Q: What does rVV10 give for NbSe2 in P63/mmc?
A: The near-Fermi-level density of states (DOS, window half-width ≈ 0.4 eV) is 0.645 states/eV per atom.

Q: What does r²SCAN give for monoclinic K2HgCl4 in No. 12?
A: The E_f is -1.60 eV atom⁻¹.

Task: estimate the r²SCAN result for Li substituting for Si (site 2 of 2) in moganite (SiO2) in C2/c (1 in 18).
Answer: ΔE_sub 11.12 eV

Q: What does HSE12+SOC give for the (110) surface of TaVW4 in P4/mmm (4.4 Å film) (remark: doubtful: it includes the strain energy of another functional's geometry)?
A: The surface energy is 3.58 J m⁻².

Q: What does r²SCAN give for ZrMnPt2 in I4/mmm?
A: The a is 4.110 Å and the c-axis lattice parameter is 7.795 Å.

Q: What does r²SCAN give for a (110)-oriented surface of tetragonal NbRh2Al3 in No. 123 (6.2 Å film)?
A: The surface energy is 2.08 J m⁻².

Task: estimate the r²SCAN result for a (100)-oriented surface of tetragonal BaZn2Sb2 in No. 129 (12.6 Å film).
Answer: calculated VBM–CBM gap 0.00 eV

Task: estimate the r²SCAN result for the (10-10) surface of Mg2Pd3Sn in P-3m1 (3.9 Å film).
Answer: surface energy 1.22 J m⁻²

Task: estimate the r²SCAN result for Hf2Ta2NbC5 in I4/mmm.
Answer: a 3.206 Å, c-axis lattice parameter 22.62 Å, crystal density 12.45 g/cm3, mean nearest-neighbor separation 2.243 Å and minimum distance between any two atoms 2.226 Å

Q: What does DFT-LDA give for the (100) surface of PtTe5 in P2/m (20.4 Å film)?
A: The work function φ is 4.97 eV.

Task: estimate the r2SCAN+D3(BJ) result for a neutral I vacancy (site 1 of 2) in KNa2ScI6 in R3 (30-atom cell, from the pure elements) (remark: doubtful: it includes the strain energy of another functional's geometry).
Answer: energy of formation 3.20 eV

Task: estimate the r2SCAN+D3(BJ)-ATM+SOC result for the (10-10) surface of La6GaSb2 in P-62m (22.1 Å film).
Answer: work function φ 2.90 eV

Task: estimate the PET-OMat-S+D3(BJ) (machine-learned potential) result for HfTiNiSi2 in I-4m2.
Answer: bulk modulus B 161 GPa

Task: estimate the HISS result for the (101) surface of RhCu5 in P4/mmm (10.0 Å film) (remark: doubtful: it includes the strain energy of another functional's geometry).
Answer: surface energy 1.59 J m⁻²

Task: estimate the SevenNet-l3i5 (machine-learned potential) result for a (100)-oriented surface of orthorhombic SrAu2SnS4 in No. 23 (6.5 Å film).
Answer: surface energy 0.20 J m⁻²

Task: estimate the PBEsol+SOC result for a (100)-oriented surface of tetragonal TbCuSb2 in No. 129 (4.3 Å film).
Answer: work function φ 3.90 eV

Task: estimate the DFT-LDA result for P substituting for N (site 2 of 7) in YSc5AlN7 in Cm (1 in 14) (remark: doubtful: it includes the strain energy of another functional's geometry).
Answer: ΔE_sub 3.40 eV

Q: What does HSE give for triclinic Mg12CSe11 in No. 1 (close pair) (remark: doubtful: it includes the strain energy of another functional's geometry)?
A: The defect pairing energy (negative when pairing is favourable) is -1.245 eV.

Task: estimate the vdW-DF-C09 result for neutral Mo on the Ti site in orthorhombic TiMoSi in No. 62 (24-atom cell, from the pure elements) (remark: doubtful: it includes the strain energy of another functional's geometry).
Answer: energy of formation 1.35 eV

Task: estimate the r2SCAN+D3(BJ)-ATM result for Ag substituting for Mg in CaTi2O4-type magnesium aluminum oxide (1 in 10).
Answer: total spin magnetic moment of the cell 1 μ_B and largest local magnetic moment (spin contribution) 0.454 μ_B

Q: What does r2SCAN+rVV10 give for tetragonal Ni3InAl2 in No. 123?
A: The near-Fermi-level density of states (DOS, window half-width ≈ 0.2 eV) is 0.357 states/eV per atom.

Task: estimate the r²SCAN result for tetragonal YbNi2Ge2 in No. 139 (remark: doubtful: the average over energy may be far from the value at the Fermi level itself, and can even change the other way).
Answer: near-Fermi-level density of states (DOS, window half-width ≈ 0.4 eV) 2.583 states/eV per atom

Q: What does optB88-vdW give for trigonal PtPbAsO6 in No. 149?
A: The near-Fermi-level density of states (DOS, window half-width ≈ 0.4 eV) is 0.399 states/eV per atom.

Task: estimate the GGA-PBEsol result for PtAu3 in R-3m.
Answer: E_f 0.01 eV atom⁻¹

Task: estimate the GGA-PBEsol result for orthorhombic Y2ScN3 in No. 71 (remark: doubtful: two programs disagree under PBEsol).
Answer: lowest zone-center optical phonon frequency (negative if imaginary) -75.33 cm-1

Q: What does r2SCAN0 give for rhombohedral ordered CdS0.5Te0.5 in No. 160?
A: The calculated largest Eg near the Fermi energy is 1.610 eV and the calculated highest occupied to lowest unoccupied eigenvalue gap is 1.610 eV.

Q: What does EAM (force field) give for monoclinic PdPtCu5 in No. 8?
A: The cell volume per atom is 12.7 A^3/atom.

Q: What does PET-OMat-S (machine-learned potential) give for a neutral Te-on-Ni antisite (8-fold site) in VNi2Te3 in P21/m (24-atom cell, from the pure elements) (remark: doubtful: it includes the strain energy of another functional's geometry)?
A: The energy of formation is 2.12 eV.

Task: estimate the PET-OMat-S (machine-learned potential) result for a (100)-oriented surface of orthorhombic NiSiSe in No. 29 (8.5 Å film).
Answer: surface energy 0.72 J m⁻²

Q: What does DFT-LDA give for rhombohedral Po2Bi2S in No. 166 (remark: without LO-TO splitting)?
A: The highest phonon wavenumber at q = 0 (without LO–TO splitting) is 186 cm-1.

Q: What does r²SCAN give for a (110)-oriented surface of orthorhombic Tl2Pd3Se4 in No. 69 (10.8 Å film)?
A: The mean nearest-neighbor separation is 2.579 Å, the extent of the slab's atomic coordinates along the surface normal is 9.397 Å and the minimum distance between any two atoms is 2.433 Å.

Q: What does BEEF-vdW give for monoclinic Mg5VO6 in No. 12?
A: The largest local magnetic moment (spin contribution) is 2.592 μ_B.